Simulation summary

Nb₃Al₂ (P4/mbm) by r2SCAN meta-GGA => compression modulus 165 GPa